Compound & Case & Functional & Remark & Log10 of the reverse rate constant in s⁻¹ (400 °C) \\
\hline
clean Ru(0001) & reaction [C2H3O2]* + MoCl5 → Cl* + [C2H3O2]MoCl4* at a full inhibitor layer of acetic acid (bound by AcOH → C2H3O2* + ½ H2; 7.6 per nm²), less one molecule per cell,, 1.57 nm² surface unit cell, gas-phase pressure of 10 Pa & transition-state theory on optB88-vdW//r2SCAN+rVV10 & not checked against measurements; from a constrained structure, not a true saddle; the top may be a constrained point on the way into the layer; with estimated vibrations & 3.0 \\